First-principles data

| compound | space group | theory | result | measured |
|---|---|---|---|---|
| NaBa2Nb5O15 | P4bm | r²SCAN | computed bandgap 3.04 eV | NaBa2Nb5O15 (Cmm2): band gap = 3.47 eV (single crystal, indirect, undoped polydomain crystal, grown from Na-poor composition, optical absorption) |
| Mg14GaSn | Amm2, #38 | r²SCAN | Drude plasma energy ħΩ_p 5.49 eV; Fermi velocity vF (rms) 8.38 ×10⁵ m/s; ρ0λ product 14.4 ×10⁻¹⁶ Ω m²; lowest Drude plasma frequency 5.06 eV; largest intraband plasma frequency 5.70 eV; product of bulk resistivity and mean free path (ρ0λ) along the optimal axis 13.6 ×10⁻¹⁶ Ω m² | - |
| AgBi2RuO6 | R3 | r²SCAN | size of the spin moment per ruthenium atom with spin-orbit interaction included 1.38 μ_B | - |
| K2PtRh2O6 | C2/m, #12 | r²SCAN | electron DOS mass mde 4.3 m_e; conduction band effective density of states Nc at 300 K 2.2e+20 cm^-3; CB1–CB2 separation 0.00 eV; effective mass of a hole (m*h) 7.0 m_e; density-of-states mass md* for holes 18 m_e; NV (300 K) 2e+21 cm^-3 | - |
| Y2CrC2 | C2/m, #12 | r²SCAN | E_f -0.34 eV atom⁻¹ | - |
| C13H14BrNO | P-1, #2 | r2SCAN+rVV10 | hole effective mass at 4° from [110] 20 m_e | - |
| Na3Y2MnS6 | C2/m | r²SCAN | E_hull 53 meV atom⁻¹; atomisation energy per atom 4.46 eV atom⁻¹; mass per unit volume 3.20 g/cm3 | - |
| MgPdAl | Pbcm, #57 | r²SCAN | CIELAB lightness L* 83; a* value 2; yellowness (b*) 3; chroma (C*ab) 3 | - |
| ZrPd6Au2 | P4_2/mnm, #136 | r²SCAN | R at λ = 450 nm 53 %; R at λ = 550 nm 54 %; R at λ = 633 nm 58 %; R at λ = 650 nm 58 % | - |
| HfTi2N3 | Immm, #71 | r²SCAN | real part of the dielectric function at 633 nm -9.8; absorptive part ε2 of the complex permittivity for 633 nm light 2.8 | - |
| Sc4PdAg2Al | R-3m | r²SCAN | E_f -0.48 eV atom⁻¹ | - |
| K2Li2PaTe4 | C2/m, #12 | r2SCAN+rVV10 | me* 7.20 m_e | - |
| CaZn3 | Cmcm, #63 | r²SCAN | volume-normalised absorption cross-section of a small spherical particle in water over 400–700 nm 16 μm²/μm³; volume-normalised absorption cross-section of a small spherical particle in water over 700–1350 nm 4.9 μm²/μm³ | - |
| Ra3TiTa2O9 | P-1, #2 | r2SCAN+U | first-neighbor distance r(Ta–O) 1.94 Å; first-neighbor distance r(Ti–O) 2.18 Å; first-neighbor distance r(Ra–O) 2.92 Å | - |
| InNb3S6 | P63/mcm | r²SCAN | number of electrons in occupied 5s states per In atom 1.1; normalized first moment of the occupied In 5s projected density of states about EF -5.73 eV; number of electrons in occupied 5p states per In atom 1.4; number of electrons in occupied 4d states per Nb atom 4.2; number of electrons in occupied 3p states per S atom 4.4; normalized first moment of the occupied S 3p projected density of states about EF -3.89 eV | - |
| Mg5RhAu | P4/mmm, #123 | r²SCAN | C11 113 GPa; C12 28.9 GPa; C13 58.8 GPa; C33 89.4 GPa; C44 33.7 GPa; C66 20.7 GPa | - |
| C7H7ClN2 | Cc, #9 | r2SCAN+rVV10 | C44 7.3 GPa; C55 10.7 GPa; C66 13.0 GPa; C15 -7.3 GPa; C25 -4.3 GPa; C35 -0.7 GPa | - |
| PdZrTe3 | P2_1/m, #11 | r2SCAN+rVV10 | first-neighbor distance r(Pd–Te) 2.65 Å; first-neighbor distance r(Zr–Te) 2.85 Å | - |
| C15H12AuNO2 | P-1, #2 | r2SCAN+rVV10 | me* at 9° from [110] 0.97 m_e; me* at 17° from [1−10] 1.5 m_e; electron m* at 3° relative to the a–b plane normal 13 m_e | - |
| YTi4Ru5 | P4/mmm | r²SCAN | bare Drude plasma energy 4.19 eV; lowest of the three principal unscreened plasma energies 3.39 eV; lowest plasmon excitation energy 11.04 eV; solar absorptance of an opaque sample 43 %; T_vis of a 10 nm film 12 %; width of the hyperbolic region 0.00 eV | - |
| BaAc2PtO5 | P4/mbm, #127 | r²SCAN | E_f -2.84 eV atom⁻¹ | - |
| Hg2Cd3SeS4 | I-4m2, #119 | r2SCAN+rVV10 | C11 83.8 GPa; C12 37.6 GPa; C13 54.9 GPa; C33 70.2 GPa; C44 19.2 GPa; C66 7.9 GPa | - |
| La3LuBeS7 | P63 | r²SCAN | abs(CQ) for Lu 320 MHz; highest Lu NQR frequency 68.6 MHz; EFG tensor eigenvalue Vzz for Be 0.079 ×10²¹ V/m²; (Vxx − Vyy)/Vzz at the Be site 0.00; abs(CQ) for Be 0.101 MHz; highest Be NQR frequency 0.050 MHz | - |
| Ti3GaN | P4/mbm | r²SCAN | Im ε_inter at ħω = 0.5 eV 47; Im ε_inter at ħω = 0.75 eV 37; Im ε_inter at ħω = 1 eV 29; Im ε_inter at ħω = 1.25 eV 24; Im ε_inter at ħω = 1.5 eV 21; Im ε_inter at ħω = 2 eV 24 | - |
| Tl2AgBiCl6 | P2_1/c, #14 | r2SCAN+rVV10 | mean Bader charge on thallium atoms 0.77 e; mean Bader charge on silver atoms 0.66 e; mean Bader charge on bismuth atoms 1.72 e; mean Bader charge on chlorine atoms -0.65 e | - |
| C10H6CdN10O6 | C2/c, #15 | r2SCAN+rVV10 | conduction-band effective mass along c 29 m_e | - |
| Cs2Tl2Se3 | C2/m, #12 | r2SCAN+rVV10 | cell volume per atom 38.4 Å^3/atom | - |
| LaCuAuGa2 | Imm2, #44 | r²SCAN | density of states at the Fermi level with spin-orbit coupling 0.55 per eV per atom | - |
| Cs3AgSe2 | R-3c, #167 | r2SCAN+rVV10 | E_f -1.07 eV atom⁻¹ | - |
| BaAl2O4 | Pnma, #62 | r²SCAN | C11 264 GPa; C12 57.3 GPa; C13 113 GPa; C22 406 GPa; C23 27.4 GPa; C33 175 GPa | - |
| YSc2Pd2 | P4/mbm, #127 | r²SCAN | wavelength at the reflectance minimum 410 nm; reflectivity at the dip 35 % | - |
| ZrCo2Si2 | I4/mmm, #139 | r²SCAN | Zr 4d partial density of states at the Fermi level per eV per Zr atom 0.67; Co 3d partial density of states at the Fermi level per eV per Co atom 0.51; Si 3p partial density of states at the Fermi level per eV per Si atom 0.11 | - |